[DFT (r2SCAN)] NaRhP2O7 [P21]: valence-band separation Ev1 − Ev2 = 0.00 eV
[r²SCAN+rVV10] P4N3Cl11 [R3]: valence-band separation Ev1 − Ev2 = 0.00 eV